Computed values

Formula	Space group	Theory	Result
AuPd2Sn2	P-3m1	LDA	density of states within about 0.2 eV of the Fermi energy 0.293 states/eV per atom
CdHfN2	P3m1	r2SCAN	lowest Γ-point phonon frequency excluding acoustic modes (imaginary reported as negative) 63.69 cm-1